Calculated properties

[PBEsol ΔSCF on HSE06 geometries] a-Al2O3/a-InGaZn4O7 stack, O atom (bonded to 2 Al at 1.77 to 1.82 Å and 1 In at 2.32 Å; bonded to the added In; 1.8 Å into the amorphous Al2O3 from the interface) at In on Al's site (charge 0; 2.1 Å into the amorphous Al2O3 from the interface) in a stack (remark: atoms' shifts narrowly missed their lab check; one small model of the interface): XPS binding-energy shift of O 1s from the same atom's defect-free value = 0.37 eV, contribution of initial-state effects to the oxygen 1s XPS shift compared with the same atom without the defect = 0.50 eV, final-state term of ΔEB(O 1s) relative to the same atom in the defect-free model = -0.13 eV
[PBE0-D3(BJ)//ωB97X-D3(BJ)] gas-phase ion-pair formation e⁻ + SnMe(NMe2)3 → SnMe(NMe2)2⁻ + NMe2⁺ (rearranged) + e⁻ (remark: not checked against measurements): thermochemical threshold at 0 K = 6.39 eV
[RPBE//rev-vdW-DF2] elementary step SiH3N(CH3)2* → SiH2N(CH3)2* + H* on the Si termination of Mo3Si(110) at 5.9 nm⁻² I precoverage, slab area 1.35 × 10⁻¹⁴ cm² per cell (remark: the layer rearranges into a higher form than its reference, and a lower one may exist; getting through the layer probably has a higher barrier; the reactant is unbound in this method, so this means little): activation barrier relative to the adsorbed reactant = 2.21 eV
[harmonic transition-state theory on r2SCAN+rVV10//rev-vdW-DF2] elementary step CH3NH2* + * → CH2NH2* + H* on NiAl(100) with Al termination (remark: the same calculation in rev-vdW-DF2 missed its lab check on barriers): log10 of the rate constant of the forward reaction in s⁻¹ at 200 °C = 0.9, log10 of the rate constant of the forward reaction in s⁻¹ at 300 °C = 2.9, log10 of the rate constant of the forward reaction in s⁻¹ at 400 °C = 4.3, 300 °C reverse rate constant per site at unit coverages, log10(k/s⁻¹) = -3.3, log10 of the reaction probability per gas-surface collision at 300 °C = -0.6
[r2SCAN+rVV10] H-covered GaP(001)-2×2, neutral Te atom on P's site, one H on each dimer, 1.18 nm² cell (remark: this method missed its lab check; the dopant has lost some of that site's bonds): segregation energy from the ninth atomic layer to the top atomic layer (a threefold site next to one anion) (negative if favourable) = -1.72 eV
[DD-RSH-CAM] BiSbTe3 (P2/m), Sc on Sb's site, an ordered alloy (remark: this method missed its lab check): only thermodynamically stable charge state = 0.00 e
[DFT (r2SCAN)] amorphous InGaZnO_x (In/Ga/Zn molar ratio 2/1/2), O atom (neighbours Ga at 1.92 Å (which has 5 O), Zn at 2.03 Å (4 O), In at 2.19 Å (4 O), In at 2.27 Å (6 O); 2.66 Å from the defect) at an O vacancy holding two H (charge 0; as two H on metals; the missing O was bonded to 1 In, 1 Ga and 1 Zn; nearest metals Ga at 1.7 Å, Zn at 2.1 Å, In at 2.2 Å, Zn at 3.4 Å and Ga at 3.5 Å) (remark: such values missed their lab check; a learned potential made the glass): nuclear quadrupole coupling constant C_Q of ¹⁷O = 2.23 MHz, ηQ = 0.81
[optB86b-vdW on r2SCAN geometries] Al3Ru2 (#139), Be diffusion by exchange with a vacancy, on the Ru sublattice, in a pair with one Ru vacancy (remark: not checked against measurements): impurity–vacancy binding energy (positive if attractive) = 0.41 eV
[r2SCAN+rVV10] free-standing ZrO2 slab (parent phase: polar orthorhombic Pca21, orientation: (001), cation layers: 6), Ce-doped in the outermost cation plane of the negative polar face, 1 Zr replaced per 1×2 cell of 53 Å², 2 H⁺ per cell added to that face and 2 OH⁻ to the positive face, polar axis c (remark: not checked against measurements): solution energy per Ce, taking up fluorite CeO2 and giving off monoclinic ZrO2 = -0.278 eV per Ce
[r2SCAN+rVV10//rev-vdW-DF2] CH2CCHNH(ads) → CH2CCHN(ads) + H(ads) on Al/Cu-terminated θ-CuAl2(101) (remark: not checked against measurements; the surface itself rearranges): ΔEr (each adsorbed species calculated separately) = 0.26 eV
[hybrid DFT (HSE06)] hexagonal La2O3 (#164), defect pair of a Hf substitutional on La and a Hf substitutional on La (Hf_La–Hf_La), +1 charge state, S = 1/2, symmetry close to C1 (remark: this charge is never the stable one): integrated spin density summed over all Hf sites = 0.13 electrons, integrated spin density summed over all La sites = 0.41 electrons, integrated spin density summed over all O sites = 0.46 electrons
[HSE06 ΔSCF on r2SCAN+rVV10 geometries] hydroxylated m-HfO2(-111) slab with 2.3 singly coordinated and 2.3 bridge-bonded OH groups per nm² of surface, C atom (in C3H8AlO2; bonded to 3 H and C; one of 2 alike) of the adsorbed product of the step O-AlMe(OiPr)* + H2O → O-Al(OH)(OiPr)* + CH4 (earlier: AlMe2(OiPr) monomer binds at O-H and loses Me as CH4), adsorption density 0.76 nm⁻² (remark: its lab check passed, but had no case like this; the product may have lower forms): C 1s binding energy (referenced to the vacuum level of the adsorbate-free surface, calibrated to one measured line) = 289.80 eV
[PBEsol on HSE06 geometries] AsGa, defect pair of a Ga-on-As antisite and an As-on-Ga antisite (Ga_As–As_Ga), charge -1, spin 1/2, about C3v symmetry, nucleus: Ga with 3 Ga at 2.39 Å and 1 As at 2.49 Å, part of the defect, 4.03 Å from the atom with the most spin (remark: this charge is never the stable one; the isotropic part lacks core polarization): gallium-69 contact hyperfine constant = -7.48 MHz, ⁶⁹Ga anisotropic hyperfine parameter b (A∥ = a + 2b) = 9.02 MHz
[DFT (r2SCAN)] indium gallium oxide (amorphous, 1 In per 1 Ga), metal with the most spin at an O vacancy holding one H (charge 0; with one electron trapped on metals) (remark: not checked against measurements; a learned potential made the glass; this method's Ga and In couplings were 30 to 70% too small in two measured radicals; the isotropic part lacks core polarization; such forms are almost never the stable ones; most sites may ionize in a larger cell): mean signed A_iso of ⁶⁹Ga over 5 sites where that is Ga = 2360 MHz, minimum isotropic ⁶⁹Ga HFC over 5 sites where that is Ga = 1492 MHz, isotropic ⁶⁹Ga hyperfine coupling, highest of 5 sites where that is Ga = 3490 MHz, 1σ of the ⁶⁹Ga Fermi-contact hyperfine coupling across 5 sites where that is Ga = 784 MHz
[DFT (r2SCAN)] indium zinc oxide (amorphous, 1 In per 3 Zn), O atom (bonded to 4 In; 2.75 Å from the defect) at an O vacancy (charge +2; the missing O was bonded to 2 In and 2 Zn; nearest metals Zn at 2.3 Å, Zn at 2.4 Å, In at 2.5 Å, In at 2.6 Å and Zn at 2.9 Å) (remark: such values missed their lab check; a learned potential made the glass): nuclear quadrupole coupling constant C_Q of ¹⁷O = 2.45 MHz, ηQ = 0.84
[collision-limit rate theory on r2SCAN-D4//ωB97X-D3(BJ)] gas-phase ligand-exchange reaction CoCl2 + Zn(C2H5)2 → Co(C2H5)Cl + Zn(C2H5)Cl (remark: not checked against measurements; no saddle was found, and the real rate may be far lower; the pair may be trapped as a complex): decadic logarithm of an upper limit on the reaction rate constant in cm³ per molecule per second at 100 °C in the high-pressure limit = -9.6, decadic logarithm of an upper limit on the reaction rate constant in cm³ per molecule per second at 200 °C in the high-pressure limit = -9.6, decadic logarithm of an upper limit on the reaction rate constant in cm³ per molecule per second at 300 °C in the high-pressure limit = -9.5, decadic logarithm of an upper limit on the reaction rate constant in cm³ per molecule per second at 400 °C in the high-pressure limit = -9.5